{"formula": "Fe4ZnZr", "sg": "F-43m", "xc": "r²SCAN + SOC", "orbital magnetic moment of zirconium with spins along the a axis [μB]": -0.020, "orbital magnetic moment of iron with spins along the a axis [μB]": 0.044}
{"formula": "NiTe6V2", "sg": "C2/m", "xc": "r²SCAN+rVV10", "number of 5p electrons per tellurium atom in filled states": 4.2, "centre of gravity of the occupied Te 5p states with respect to the Fermi energy [eV]": -3.14}
{"formula": "CuMnO8Pu2", "sg": "Cmmm", "xc": "r2SCAN", "site-resolved magnetic moment (Cu) [μB]": -0.68, "site-resolved magnetic moment (Mn) [μB]": 3.05, "site-resolved magnetic moment (Pu) [μB]": 2.56}
{"formula": "CeYSe3", "sg": "Cmcm", "xc": "r²SCAN+rVV10", "E_form [eV/atom]": -2.21}